Relaxed structures from a DFT study of these cases:
- an O vacancy with 2 Y in place of 2 Hf beside it near the interface of monoclinic HfO2(001) on amorphous SiO2
- an O vacancy near the interface of monoclinic HfO2(001) on amorphous SiO2

They can include metastable forms and reference structures, such as a clean host or a free molecule. Learned potentials proposed many of the starting structures, and made any amorphous part.

A periodic cell (Hf48O177Si39Y2, charge +4), relaxed in r2SCAN:
266
Lattice="11.4649 0 0 0.1224 11.5557 0 0 0 26.6217" pbc="T T T"
O 0.527 4.044 0.018
O 10.48 1.788 0.089
O 1.106 6.709 0.138
O 2.845 8.595 0.095
O 7.923 8.799 0.117
O 3.443 11.282 0.066
O 6.119 4.084 0.25
O 2.769 2.238 0.509
O 9.626 5.218 0.523
O 0.542 9.276 0.453
O 7.404 0.228 0.629
Hf 5.597 11.344 0.734
O 5.377 6.914 0.778
Hf 3.457 6.735 1.042
Hf 9.967 8.946 0.986
Hf 0.765 2.169 1.194
Hf 7.74 4.42 1.203
Hf 9.134 0.717 1.396
Hf 4.678 3.126 1.388
Hf 2.375 10.055 1.538
Hf 0.093 5.504 1.559
Hf 6.799 7.898 1.65
O 3.586 4.819 1.742
O 1.17 0.256 1.772
O 8.27 2.606 1.766
O 5.843 9.641 1.872
O 10.63 7.294 1.998
O 5.453 1.372 2.352
O 7.724 6.082 2.424
O 10.115 10.609 2.412
O 0.884 3.71 2.519
O 3.269 8.304 2.558
O 10.782 1.669 2.715
O 1.697 6.223 2.743
O 8.584 8.584 2.716
O 3.867 10.903 2.727
O 6.274 3.939 2.784
O 3.512 2.768 3.216
O 10.303 5.037 3.199
O 1.214 9.66 3.242
O 8.123 0.48 3.267
O 5.874 7.502 3.473
Hf 7.112 2.207 3.671
Hf 2.586 4.538 3.673
Hf 9.477 6.893 3.702
Hf 4.828 9.272 3.732
Hf 0.302 11.482 3.655
Hf 3.947 0.973 4.024
Hf 10.831 3.269 4.129
Hf 6.302 5.597 4.137
Hf 1.743 7.864 4.113
Hf 8.651 10.227 4.101
O 1.92 0.669 4.413
O 4.298 5.306 4.433
O 6.643 9.96 4.439
O 8.832 2.929 4.495
O 11.21 7.465 4.572
O 5.843 1.226 5.026
O 1.28 3.537 5.075
O 8.195 5.845 5.077
O 3.618 8.163 5.129
O 10.539 10.463 5.087
O 11.121 1.381 5.323
O 4.351 10.639 5.329
O 6.581 3.688 5.362
O 2.029 5.981 5.369
O 8.94 8.308 5.371
O 3.572 1.967 5.879
O 10.463 4.319 5.912
O 1.338 8.927 5.897
O 8.262 11.239 5.923
O 5.927 6.494 6.014
Hf 1.569 1.66 6.26
Hf 8.461 3.949 6.325
Hf 3.907 6.242 6.322
Hf 10.837 8.535 6.348
Hf 6.264 10.883 6.283
Hf 9.892 0.326 6.738
Hf 5.3 2.649 6.699
Hf 7.665 7.259 6.74
Hf 3.093 9.559 6.714
Hf 0.735 4.959 6.752
O 6.665 9.026 7.046
O 4.335 4.425 7.104
O 2.188 11.393 7.096
O 9.02 2.174 7.211
O 11.325 6.774 7.241
O 6.204 0.954 7.671
O 1.611 3.26 7.684
O 8.54 5.566 7.71
O 3.961 7.85 7.713
O 10.88 10.169 7.753
O 0.086 1.176 7.917
O 4.762 10.427 7.929
O 7.008 3.52 7.976
O 2.405 5.8 8.002
O 9.322 8.092 8.037
O 4.227 2.306 8.51
O 1.966 9.18 8.484
O 8.894 11.519 8.524
O 11.062 4.57 8.568
O 6.623 6.947 8.629
Hf 7.897 1.788 8.948
Hf 3.289 4.093 8.945
Hf 5.613 8.695 8.88
Hf 1.149 11.059 8.859
Hf 10.161 6.373 9.017
Hf 4.707 0.502 9.281
Hf 2.455 7.404 9.349
Hf 9.332 9.727 9.348
Hf 0.122 2.766 9.359
Hf 7.075 5.114 9.371
O 7.365 9.417 9.633
O 5.055 4.863 9.781
O 2.895 11.54 9.784
O 0.46 6.9 9.977
O 9.595 2.07 10.112
O 1.989 3.075 10.249
O 6.573 0.761 10.287
O 8.898 5.367 10.315
O 4.346 7.658 10.296
O 11.287 9.906 10.26
O 0.56 0.899 10.443
O 7.207 3.232 10.536
O 5.12 10.107 10.546
O 2.784 5.507 10.616
O 9.615 7.873 10.82
O 4.26 1.615 11.026
O 2.043 8.667 11.042
O 11.229 3.72 11.188
O 8.94 10.772 11.173
Hf 7.042 10.366 11.436
Hf 4.704 5.868 11.535
O 6.693 6.099 11.5
Hf 2.345 1.085 11.563
Y 9.075 3.666 11.735
Hf 0.108 7.986 11.668
O 11.381 10.03 11.722
Hf 5.978 2.188 11.807
Hf 3.697 9.308 11.785
Y 10.361 0.55 11.866
Hf 1.445 4.489 11.941
O 4.946 3.943 12.391
Hf 8.297 7.084 12.407
O 7.156 8.713 12.415
O 3.314 11.072 12.48
O 1.458 6.694 12.592
O 2.485 2.908 12.791
O 6.195 0.165 12.859
O 3.956 7.596 12.94
O 0.814 0.629 13.021
O 10.488 7.152 13.244
O 7.302 2.891 13.267
O 9.075 5.16 13.277
O 3.262 5.234 13.351
O 9.408 1.647 13.525
O 0.2 4.684 13.502
Si 3.836 3.464 13.562
Si 2.711 6.751 13.612
O 4.721 1.937 13.673
Si 10.474 5.64 13.988
O 1.582 9.653 14.034
Si 5.449 0.612 14.227
Si 1.064 11.235 14.299
Si 8.153 2.112 14.38
O 8.067 7.201 14.407
O 11.035 11.009 14.932
O 6.838 1.039 15.109
O 3.672 3.569 15.143
O 2.307 7.324 15.062
O 4.716 11.216 15.157
O 2.002 0.339 15.329
Si 1.813 8.822 15.458
O 10.49 5.457 15.587
O 9.236 9.175 15.665
O 8.303 2.628 15.931
Si 8.318 7.832 15.864
Si 10.595 9.926 16.093
Si 3.364 11.182 16.096
O 0.391 8.891 16.202
O 2.957 9.624 16.282
O 6.876 8.115 16.49
Si 6.969 1.936 16.612
Si 4.312 3.735 16.595
O 5.725 2.914 16.671
O 4.593 5.304 16.761
O 9.023 6.9 17
Si 10.286 5.9 17.138
O 3.549 0.449 17.427
O 10.377 10.688 17.482
O 3.266 3.099 17.631
O 0.15 6.679 17.606
O 4.597 7.846 17.636
Si 6.076 8.496 17.828
O 7.077 0.978 17.862
O 6.209 10.104 17.857
Si 4.185 6.311 17.963
O 2.619 6.145 18.198
O 10.057 4.743 18.27
Si 3.029 1.68 18.373
O 1.476 1.464 18.721
Si 1.198 6.526 18.826
Si 6.97 11.18 18.794
Si 10.064 10.741 19.074
O 5.043 5.802 19.23
O 6.629 7.903 19.245
O 8.45 10.739 19.271
O 1.376 7.911 19.602
O 10.622 0.513 19.663
O 3.974 1.694 19.663
Si 10.762 4.484 19.746
O 0.638 5.387 19.817
O 10.736 9.475 19.826
Si 0.392 1.514 19.938
O 11.191 2.965 19.984
O 5.951 11.378 20.015
Si 6.162 6.592 20.084
O 7.424 5.636 20.343
Si 0.702 9.062 20.476
O 1.766 10.291 20.489
Si 4.787 0.821 20.744
O 9.798 4.885 20.98
O 1.181 1.131 21.321
O 5.794 1.795 21.523
O 5.444 6.912 21.516
Si 8.326 5.088 21.569
O 3.652 0.072 21.651
Si 2.168 11.343 21.668
O 5.162 4.266 21.959
O 0.488 8.576 22.011
O 7.701 3.674 22.117
Si 6.206 3.088 22.359
Si 4.996 5.761 22.561
O 8.301 6.21 22.765
O 3.513 5.895 23.143
O 1.67 10.663 23.083
Si 0.727 9.353 23.401
O 6.042 2.573 23.904
O 5.956 5.815 23.87
Si 7.349 6.575 24.029
O 10.761 9.75 24.032
O 10.101 0.653 24.328
O 1.643 4.687 24.302
O 7.057 8.136 24.295
O 11.223 2.933 24.384
Si 3.148 5.165 24.539
O 1.353 8.378 24.539
O 8.245 10.379 24.502
O 3.541 1.424 24.583
O 10.636 5.436 24.736
Si 9.771 10.73 24.805
Si 4.798 2.454 24.894
O 4.062 3.891 24.964
Si 0.287 4.316 25.027
Si 11.076 1.568 25.181
Si 7.249 9.383 25.305
O 8.065 5.984 25.38
O 1.115 1.03 25.661
Si 9.631 6.14 25.774
O 3.297 6.175 25.766
O 5.931 10.185 25.75
Si 2.748 1.054 25.95
O 10.089 7.652 26.012
Si 1.365 8.197 26.13
O 5.212 1.817 26.363
O 9.894 10.735 26.448

A periodic cell (Hf48O177Si39Y2, charge +2), relaxed in r2SCAN:
266
Lattice="11.4649 0 0 0.1224 11.5557 0 0 0 26.6217" pbc="T T T"
O 0.546 4.039 0.048
O 10.505 1.799 0.121
O 2.899 8.584 0.083
O 7.965 8.813 0.124
O 3.464 11.281 0.089
O 1.153 6.709 0.151
O 6.222 4.112 0.328
O 2.824 2.257 0.526
O 9.682 5.27 0.516
O 0.623 9.292 0.491
O 7.474 0.214 0.671
Hf 5.698 11.366 0.729
O 5.474 6.985 0.777
Hf 3.565 6.739 0.972
Hf 10.037 8.981 0.967
Hf 0.817 2.196 1.209
Hf 7.833 4.439 1.258
Hf 9.163 0.734 1.415
Hf 4.787 3.144 1.384
Hf 2.45 10.058 1.531
Hf 0.18 5.551 1.552
Hf 6.875 7.933 1.671
O 1.236 0.272 1.777
O 3.69 4.845 1.77
O 8.369 2.638 1.854
O 5.938 9.682 1.928
O 10.678 7.314 1.996
O 5.544 1.417 2.399
O 10.189 10.648 2.42
O 0.976 3.744 2.532
O 7.807 6.124 2.467
O 3.361 8.338 2.576
O 10.873 1.709 2.745
O 8.67 8.632 2.732
O 1.769 6.251 2.765
O 3.94 10.939 2.754
O 6.371 3.977 2.861
O 3.606 2.801 3.246
O 10.374 5.063 3.214
O 8.207 0.505 3.334
O 1.307 9.692 3.266
O 5.959 7.532 3.518
Hf 0.394 11.511 3.64
Hf 7.217 2.244 3.71
Hf 2.693 4.572 3.666
Hf 9.554 6.923 3.692
Hf 4.917 9.308 3.743
Hf 4.057 1.005 4.029
Hf 10.924 3.311 4.132
Hf 1.854 7.893 4.104
Hf 8.745 10.244 4.112
Hf 6.386 5.641 4.174
O 2.016 0.732 4.408
O 4.393 5.332 4.492
O 11.306 7.511 4.539
O 6.74 9.979 4.498
O 8.931 2.966 4.552
O 5.956 1.246 5.088
O 1.374 3.577 5.086
O 8.287 5.866 5.121
O 10.626 10.492 5.062
O 3.735 8.181 5.175
O 11.211 1.402 5.331
O 2.134 6.029 5.383
O 9.018 8.323 5.365
O 4.449 10.668 5.352
O 6.689 3.718 5.455
O 3.689 1.995 5.925
O 10.568 4.344 5.943
O 1.455 8.934 5.907
O 8.38 11.215 6.028
O 6.023 6.537 6.075
Hf 1.676 1.679 6.246
Hf 10.942 8.577 6.294
Hf 6.371 10.903 6.312
Hf 8.572 3.989 6.369
Hf 4.002 6.305 6.363
Hf 10.015 0.373 6.735
Hf 5.411 2.67 6.745
Hf 0.851 5.025 6.73
Hf 3.205 9.587 6.732
Hf 7.77 7.279 6.76
O 2.248 11.388 7.045
O 4.473 4.474 7.144
O 6.787 9.048 7.131
O 9.08 2.182 7.232
O 11.406 6.814 7.2
O 6.365 0.98 7.747
O 1.752 3.324 7.682
O 10.967 10.212 7.653
O 8.639 5.607 7.761
O 4.107 7.897 7.817
O 0.21 1.237 7.888
O 4.885 10.473 7.944
O 2.518 5.887 8.022
O 9.425 8.122 7.983
O 7.14 3.557 8.128
O 2.097 9.23 8.493
O 4.391 2.353 8.571
O 11.203 4.659 8.553
O 6.758 6.983 8.747
O 9.04 0.06 8.756
Hf 1.22 11.05 8.847
Hf 3.431 4.162 8.937
Hf 8.039 1.84 9.003
Hf 10.294 6.443 9.003
Hf 5.769 8.751 8.961
Hf 4.866 0.517 9.291
Hf 0.334 2.872 9.277
Hf 9.475 9.673 9.299
Hf 7.214 5.164 9.492
Hf 2.57 7.497 9.45
O 2.894 0.147 9.685
O 7.468 9.615 9.713
O 5.187 4.807 9.898
O 0.543 7.157 9.911
O 9.796 2.26 10.024
O 2.205 3.106 10.239
O 11.33 10.092 10.219
O 0.701 1.016 10.342
O 6.782 0.729 10.407
O 9.047 5.451 10.378
O 4.454 7.682 10.506
O 5.202 10.186 10.546
O 2.9 5.544 10.58
O 9.702 7.926 10.669
O 7.424 3.209 10.811
O 4.501 1.56 11.113
O 0.041 3.91 11.077
O 2.102 8.898 11.062
Y 10.408 0.491 11.395
Hf 2.419 1.244 11.432
O 9.102 10.381 11.391
O 6.791 6.028 11.544
Hf 4.801 5.858 11.572
Hf 0.103 8.346 11.572
Hf 6.999 10.357 11.681
Y 9.485 3.745 11.764
Hf 6.224 2.041 11.911
Hf 3.784 9.539 11.905
Hf 1.623 4.641 12.014
O 1.456 6.843 12.35
O 7.17 8.581 12.267
Hf 8.425 7.064 12.377
O 10.048 9.99 12.441
O 2.94 11.197 12.411
O 5.197 3.819 12.592
O 2.66 2.931 12.807
O 0.487 0.772 12.933
O 7.492 0.505 13.087
O 9.529 1.917 13.135
O 10.53 7.223 13.126
O 5.424 10.61 13.121
O 3.364 5.594 13.238
O 9.139 5.2 13.293
O 3.721 8.12 13.303
O 0.285 4.802 13.494
Si 2.576 7.011 13.52
Si 4.087 3.112 13.572
O 4.895 1.626 13.682
O 0.87 9.82 13.893
Si 10.541 5.762 13.96
Si 8.707 0.97 14.124
Si 0.43 11.402 14.191
Si 4.914 0.065 14.317
O 8.116 7.302 14.354
O 10.154 11.368 14.75
O 1.687 7.409 14.85
O 3.618 11.257 14.941
O 3.866 3.591 15.048
Si 1.095 8.85 15.261
O 5.937 0.167 15.548
O 1.048 0.299 15.549
O 8.104 1.509 15.517
O 10.514 5.672 15.567
Si 8.066 7.888 15.822
O 11.051 8.984 15.829
O 8.497 9.502 15.771
Si 9.933 10.131 16.029
Si 2.541 11.129 16.117
O 2.131 9.568 16.271
Si 6.709 1.308 16.397
O 6.592 7.812 16.443
O 5.889 2.707 16.469
Si 4.495 3.562 16.533
O 4.687 5.111 16.901
O 9.004 7.176 16.956
Si 10.242 6.145 17.093
O 2.996 0.222 17.443
O 3.369 2.856 17.434
O 10.138 10.856 17.426
O 0.097 6.929 17.612
O 4.418 7.708 17.69
Si 5.93 8.298 17.828
O 6.976 0.765 17.882
O 6.188 9.882 17.925
Si 4.07 6.145 17.996
O 2.482 5.994 18.076
O 9.998 4.944 18.19
Si 2.909 1.591 18.321
O 1.375 1.713 18.756
Si 1.163 6.584 18.783
Si 6.909 11.004 18.844
Si 10.001 10.767 19.066
O 6.53 7.677 19.206
O 4.787 5.71 19.371
O 8.409 10.632 19.365
O 3.959 1.511 19.514
O 10.561 0.548 19.638
O 1.481 7.929 19.602
Si 10.654 4.59 19.674
O 10.818 9.504 19.675
O 0.547 5.463 19.764
Si 0.274 1.621 19.943
O 10.999 3.042 19.934
Si 6.021 6.441 20.116
O 5.886 11.223 20.071
O 7.258 5.443 20.326
Si 0.751 9.101 20.426
O 1.764 10.372 20.456
Si 4.758 0.769 20.703
O 9.705 4.989 20.909
O 1.081 1.196 21.306
O 5.775 1.814 21.372
Si 8.242 5.045 21.549
O 5.427 6.865 21.568
O 3.585 0.169 21.669
Si 2.103 11.421 21.663
O 5.198 4.234 22.033
O 0.501 8.632 21.962
O 7.722 3.6 22.131
Si 6.216 3.013 22.342
Si 5.004 5.726 22.64
O 8.215 6.207 22.695
O 1.616 10.715 23.06
O 3.507 5.826 23.167
Si 0.706 9.377 23.391
O 6.047 2.39 23.839
O 5.963 5.838 23.938
Si 7.366 6.6 24.03
O 10.719 9.754 23.969
O 10.141 0.658 24.338
O 7.103 8.165 24.286
O 11.197 2.951 24.42
O 1.729 4.559 24.368
O 1.348 8.432 24.548
O 8.248 10.427 24.538
O 3.546 1.381 24.591
Si 3.22 5.097 24.593
O 10.739 5.482 24.744
Si 9.787 10.741 24.821
Si 4.835 2.366 24.889
O 4.186 3.835 24.944
Si 0.331 4.312 25.057
Si 11.092 1.579 25.215
O 8.161 6.01 25.319
Si 7.268 9.399 25.327
O 1.141 1.068 25.691
O 3.437 6.12 25.767
Si 9.71 6.192 25.764
O 5.931 10.161 25.774
Si 2.781 1.057 25.982
O 10.157 7.704 25.999
Si 1.397 8.194 26.15
O 5.259 1.779 26.368
O 9.98 10.741 26.442

A periodic cell (Hf48O177Si39Y2, charge -1, net moment 1 μB), relaxed in r2SCAN:
266
Lattice="11.4649 0 0 0.1224 11.5557 0 0 0 26.6217" pbc="T T T"
O 0.524 4.07 0.036
O 10.486 1.825 0.087
O 2.869 8.631 0.08
O 7.929 8.837 0.101
O 3.442 11.308 0.071
O 1.155 6.72 0.179
O 6.152 4.155 0.282
O 2.769 2.285 0.499
O 9.644 5.284 0.513
O 0.578 9.305 0.502
O 7.439 0.24 0.616
O 5.442 7.006 0.743
Hf 5.661 11.397 0.712
Hf 3.533 6.771 0.958
Hf 9.988 9.008 0.973
Hf 0.773 2.22 1.211
Hf 7.759 4.477 1.225
Hf 9.115 0.773 1.393
Hf 4.733 3.186 1.388
Hf 2.407 10.089 1.543
Hf 0.133 5.571 1.574
O 3.612 4.882 1.73
Hf 6.821 7.967 1.667
O 1.191 0.303 1.756
O 8.311 2.674 1.786
O 5.864 9.711 1.879
O 10.629 7.341 1.976
O 5.479 1.433 2.356
O 7.749 6.15 2.438
O 10.133 10.675 2.383
O 0.92 3.759 2.527
O 3.298 8.347 2.551
O 10.813 1.733 2.72
O 8.616 8.655 2.704
O 3.877 10.962 2.745
O 6.299 4.003 2.803
O 1.695 6.266 2.787
O 3.558 2.845 3.226
O 10.337 5.105 3.213
O 8.146 0.547 3.27
O 1.26 9.731 3.261
O 5.895 7.568 3.481
Hf 0.34 11.552 3.648
Hf 7.152 2.284 3.684
Hf 2.622 4.608 3.692
Hf 9.502 6.962 3.701
Hf 4.847 9.341 3.741
Hf 3.983 1.042 4.031
Hf 10.87 3.338 4.146
Hf 1.784 7.921 4.124
Hf 8.675 10.288 4.09
Hf 6.327 5.673 4.162
O 1.949 0.773 4.387
O 4.329 5.376 4.448
O 6.663 10.02 4.436
O 8.866 3.022 4.482
O 11.238 7.556 4.531
O 5.882 1.302 5.025
O 10.561 10.537 5.026
O 1.324 3.62 5.084
O 8.232 5.917 5.085
O 3.663 8.237 5.141
O 11.162 1.454 5.313
O 8.96 8.377 5.347
O 4.385 10.717 5.328
O 6.615 3.766 5.367
O 2.074 6.064 5.388
O 3.612 2.022 5.903
O 10.508 4.367 5.93
O 1.377 8.953 5.907
O 8.292 11.282 5.907
O 5.964 6.572 6.025
Hf 1.601 1.714 6.284
Hf 8.493 4.034 6.341
Hf 10.86 8.611 6.332
Hf 6.294 10.943 6.294
Hf 3.936 6.335 6.365
Hf 9.921 0.395 6.711
Hf 5.341 2.729 6.72
Hf 3.119 9.64 6.741
Hf 0.781 5.039 6.781
Hf 7.711 7.327 6.771
O 2.157 11.427 7.022
O 8.99 2.219 7.118
O 4.392 4.516 7.116
O 6.719 9.1 7.065
O 11.332 6.839 7.186
O 10.909 10.259 7.621
O 6.234 1.022 7.653
O 1.671 3.328 7.695
O 8.582 5.635 7.723
O 4.013 7.927 7.745
O 0.119 1.264 7.915
O 4.802 10.502 7.914
O 7.043 3.604 7.975
O 2.46 5.89 8.018
O 9.362 8.173 8.003
O 8.829 0.046 8.494
O 4.327 2.426 8.546
O 2.044 9.29 8.501
O 11.141 4.679 8.574
O 6.655 7.005 8.638
Hf 7.957 1.854 8.92
Hf 5.67 8.782 8.925
Hf 1.109 11.104 8.891
Hf 3.354 4.2 8.975
Hf 10.249 6.511 9.04
Hf 4.747 0.581 9.288
Hf 0.208 2.871 9.367
Hf 7.105 5.192 9.412
Hf 2.507 7.53 9.444
Hf 9.394 9.806 9.37
O 2.768 0.232 9.642
O 7.384 9.471 9.693
O 9.687 2.335 9.859
O 5.101 4.907 9.857
O 0.55 7.069 9.864
O 11.298 10.067 10.166
O 6.645 0.8 10.276
O 2.115 3.151 10.273
O 8.936 5.502 10.338
O 4.46 7.717 10.387
O 0.561 1.012 10.493
O 7.273 3.278 10.513
O 5.139 10.222 10.498
O 2.852 5.601 10.637
O 9.702 7.933 10.722
O 4.387 1.587 11.093
O 2.137 8.795 11.089
O 8.919 10.852 11.101
O 11.386 3.914 11.174
Hf 2.353 1.234 11.502
O 6.734 6.084 11.539
Y 9.247 3.727 11.591
Hf 4.743 5.933 11.631
Hf 7.05 10.395 11.583
Hf 0.13 8.241 11.692
Hf 6.205 2.15 11.817
Hf 3.849 9.477 11.883
Y 10.757 11.521 11.886
Hf 1.587 4.606 12.046
O 2.96 11.127 12.323
Hf 8.45 7.025 12.377
O 7.435 8.696 12.358
O 5.102 3.838 12.531
O 1.49 6.83 12.566
O 2.608 2.908 12.823
O 11.115 9.72 12.778
O 7.274 0.525 12.96
O 4.012 7.75 13.014
O 7.763 2.88 13.115
O 5.414 10.505 13.107
O 9.235 5.063 13.234
O 10.523 7.08 13.156
O 0.725 0.843 13.257
O 3.351 5.415 13.316
Si 4.051 3.095 13.548
O 4.851 1.593 13.636
O 0.407 4.735 13.628
Si 2.734 6.903 13.593
Si 8.234 1.526 13.855
Si 10.572 5.62 13.961
Si 5.016 0.036 14.268
O 1.616 9.967 14.341
O 8.114 7.081 14.381
Si 0.844 11.428 14.53
O 2.255 7.474 15.043
O 10.762 11.142 15.04
O 3.845 3.461 15.071
O 3.856 11.132 15.089
O 6.091 0.183 15.468
O 8.114 1.645 15.472
Si 1.584 8.872 15.538
O 10.498 5.495 15.586
O 8.915 9.27 15.635
Si 8.237 7.782 15.791
O 1.476 0.47 15.865
O 11.493 8.75 15.959
Si 10.339 9.905 16.018
Si 6.772 1.332 16.367
O 6.763 7.897 16.435
Si 2.879 11.147 16.358
O 5.883 2.684 16.534
Si 4.51 3.556 16.52
O 2.445 9.61 16.722
O 4.719 5.134 16.778
O 9.06 7.018 17.001
Si 10.286 5.976 17.104
O 10.268 10.494 17.516
O 3.45 0.314 17.619
O 3.42 2.98 17.559
O 0.165 6.706 17.641
O 4.561 7.688 17.672
O 7.084 0.77 17.845
Si 6.064 8.305 17.808
Si 4.187 6.13 17.941
O 6.253 9.892 17.947
O 10.037 4.799 18.247
O 2.61 5.986 18.151
Si 3.066 1.671 18.423
O 1.499 1.622 18.779
Si 1.227 6.45 18.819
Si 6.982 11.037 18.821
Si 10.057 10.629 19.097
O 6.655 7.667 19.194
O 4.978 5.63 19.26
O 8.453 10.644 19.404
O 10.67 0.423 19.592
O 4.014 1.732 19.717
Si 10.724 4.462 19.707
O 1.448 7.802 19.66
O 0.651 5.288 19.786
Si 0.358 1.502 19.923
O 10.787 9.398 19.871
O 11.051 2.909 19.969
O 5.921 11.303 20.012
Si 6.139 6.409 20.062
O 7.38 5.431 20.34
Si 0.764 8.985 20.495
O 1.807 10.237 20.49
Si 4.818 0.793 20.751
O 9.801 4.894 20.968
O 1.142 1.085 21.306
O 5.871 1.726 21.532
O 5.459 6.817 21.486
O 3.649 0.073 21.647
Si 8.329 5.028 21.583
Si 2.167 11.319 21.66
O 5.229 4.194 21.996
O 0.56 8.525 22.039
O 7.765 3.608 22.19
Si 6.262 3.012 22.401
Si 5.024 5.698 22.575
O 8.277 6.215 22.707
O 3.527 5.824 23.101
O 1.684 10.647 23.076
Si 0.728 9.347 23.42
O 6.067 2.483 23.926
O 5.984 5.83 23.869
O 10.74 9.791 23.944
Si 7.371 6.614 24.011
O 10.117 0.686 24.313
O 1.689 4.675 24.344
O 7.083 8.175 24.261
O 11.227 2.97 24.397
O 8.251 10.418 24.493
O 3.53 1.425 24.579
Si 3.198 5.171 24.56
O 1.323 8.402 24.585
O 10.685 5.484 24.738
Si 9.783 10.758 24.797
Si 4.801 2.429 24.911
O 4.124 3.885 24.922
Si 0.314 4.346 25.052
Si 11.085 1.596 25.191
O 8.126 6.026 25.323
Si 7.248 9.422 25.303
O 1.12 1.05 25.643
O 3.433 6.22 25.704
O 5.915 10.202 25.721
Si 9.678 6.208 25.772
Si 2.752 1.08 25.966
O 10.129 7.72 25.984
Si 1.369 8.208 26.186
O 5.206 1.824 26.376
O 9.961 10.758 26.411
